DFT results

1. clean Cu(100) single-crystal surface, ordered monolayer of the phosphonic acid C6H6F9O3P (R-PO(OH)2 → RPO3H* + ½ H2, R = 1H,1H,2H,2H-perfluorohexyl), 3.16 molecules per nm², 1 per cell: rev-vdW-DF2 number of tail bonds in the gauche conformation 0 per cell, mean molecule–substrate bond count 4 per molecule, mean bond length between adsorbate O and surface Cu 2.17 Å
2. adsorbate-free MgO(100), ordered monolayer of the sulfonic acid C10H5F17O3S (R-SO3H → RSO3* + H*, R = 1H,1H,2H,2H-perfluorodecyl, H* on a surface anion), 3.25 molecules per nm², 2 per cell: rev-vdW-DF2 number of tail bonds in the gauche conformation 0 per cell, mean molecule–substrate bond count 3 per molecule, mean bond length between adsorbate O and surface Mg 2.25 Å
3. bare Mo2N(001) in its β phase, ordered monolayer of the carboxylic acid C13H26O2 (R-COOH → RCOO* + ½ H2, R = dodecyl), 3.69 molecules per nm², 2 per cell: rev-vdW-DF2 (remark: r2SCAN+rVV10's magnetism here may be an artefact) number of tail bonds in the gauche conformation 0 per cell, mean molecule–substrate bond count 2 per molecule, mean bond length between adsorbate O and surface Mo 2.11 Å
4. clean Pt(111) single-crystal surface, ordered monolayer of the amine C10H6F17N (R-NH2 → RNH2*, R = 1H,1H,2H,2H-perfluorodecyl), 3 molecules per nm², 1 per cell: rev-vdW-DF2 number of tail bonds in the gauche conformation 0 per cell, mean molecule–substrate bond count 1 per molecule, adsorbate–surface N–Pt bond length 2.16 Å
5. bare tetragonal SrTiO3(001), SrO-ended, ordered monolayer of the carboxylic acid C5H10O2 (R-COOH → RCOO* + H*, R = butyl, H* on a surface anion), 4.95 molecules per nm², 3 per cell: rev-vdW-DF2 number of tail bonds in the gauche conformation 0 per cell, mean molecule–substrate bond count 3.67 per molecule, mean bond length between adsorbate O and surface Sr 2.68 Å
6. clean Ni(111) single-crystal surface, ordered monolayer of the phosphonic acid C8H19O3P (R-PO(OH)2 → RPO3H* + ½ H2, R = octyl), 3.21 molecules per nm², 1 per cell: rev-vdW-DF2 number of tail bonds in the gauche conformation 0 per cell, mean molecule–substrate bond count 2 per molecule, mean bond length between adsorbate O and surface Ni 1.98 Å
7. adsorbate-free RuO2(110), ordered monolayer of the amine C8H19N (R-NH2 → RNH2*, R = octyl), 5.1 molecules per nm², 2 per cell: rev-vdW-DF2 (remark: r2SCAN+rVV10's magnetism here may be an artefact; without spin, though the layer may be magnetic) number of tail bonds in the gauche conformation 1 per cell, mean molecule–substrate bond count 1 per molecule, mean bond length between adsorbate N and surface Ru 2.21 Å
8. clean rutile SnO2(110), ordered monolayer of the alcohol C8H18O (R-OH → RO* + H*, R = octyl, H* on a surface anion), 2.33 molecules per nm², 1 per cell: rev-vdW-DF2 (remark: sensitive to the slab's thickness) number of tail bonds in the gauche conformation 0 per cell, mean molecule–substrate bond count 1 per molecule, adsorbate–surface O–Sn bond length 2.05 Å
9. clean Al(111) single-crystal surface, ordered monolayer of the phosphonic acid C11H25O3P (R-PO(OH)2 → RPO3H* + ½ H2, R = undecyl), 3.63 molecules per nm², 1 per cell: rev-vdW-DF2 number of tail bonds in the gauche conformation 0 per cell, mean molecule–substrate bond count 2 per molecule, mean bond length between adsorbate O and surface Al 1.94 Å
10. bare wurtzite ZnO(10-10), ordered monolayer of the phosphonic acid C10H6F17O3P (R-PO(OH)2 → RPO3H* + H*, R = 1H,1H,2H,2H-perfluorodecyl, H* on a surface anion), 1.99 molecules per nm², 1 per cell: rev-vdW-DF2 number of tail bonds in the gauche conformation 0 per cell, mean molecule–substrate bond count 2 per molecule, mean bond length between adsorbate O and surface Zn 1.96 Å
11. clean Au(111) single-crystal surface, ordered monolayer of the amine C18H39N (R-NH2 → RNH2*, R = octadecyl), 4.58 molecules per nm², 1 per cell: rev-vdW-DF2 (remark: without the herringbone reconstruction) number of tail bonds in the gauche conformation 0 per cell, mean molecule–substrate bond count 1 per molecule, adsorbate–surface N–Au bond length 2.51 Å
12. adsorbate-free RuAl(110), ordered monolayer of the alcohol C12H26O (R-OH → RO* + ½ H2, R = dodecyl), 5.32 molecules per nm², 2 per cell: rev-vdW-DF2 (remark: r2SCAN+rVV10's magnetism here may be an artefact) number of tail bonds in the gauche conformation 0 per cell, mean molecule–substrate bond count 3 per molecule, mean bond length between adsorbate O and surface Al 1.98 Å, mean bond length between adsorbate O and surface Ru 2.46 Å
13. adsorbate-free TiN(100), ordered monolayer of the sulfonic acid C18H38O3S (R-SO3H → RSO3* + ½ H2, R = octadecyl), 4.48 molecules per nm², 2 per cell: rev-vdW-DF2 number of tail bonds in the gauche conformation 0 per cell, mean molecule–substrate bond count 2 per molecule, mean bond length between adsorbate O and surface Ti 2.08 Å
14. clean Rh(111) single-crystal surface, ordered monolayer of the thiol C11H24OS (R-SH → RS* + ½ H2, R = 11-hydroxyundecyl), 4.6 molecules per nm², 2 per cell: rev-vdW-DF2 number of tail bonds in the gauche conformation 0 per cell, mean molecule–substrate bond count 3 per molecule, mean bond length between adsorbate S and surface Rh 2.38 Å
15. bare (101)-oriented anatase TiO2 substrate, ordered monolayer of the phosphonic acid C11H26NO3P (R-PO(OH)2 → RPO3H* + H*, R = 11-aminoundecyl, H* on a surface anion), 2.58 molecules per nm², 1 per cell: rev-vdW-DF2 number of tail bonds in the gauche conformation 0 per cell, mean molecule–substrate bond count 2 per molecule, mean bond length between adsorbate O and surface Ti 2.01 Å
16. bare β-Ga2O3(010), ordered monolayer of the alcohol C4H10O (R-OH → RO* + H*, R = butyl, H* on a surface anion), 1.46 molecules per nm², 1 per cell: rev-vdW-DF2 (remark: includes a rearrangement of the surface) number of tail bonds in the gauche conformation 0 per cell, mean molecule–substrate bond count 1 per molecule, adsorbate–surface O–Ga bond length 1.83 Å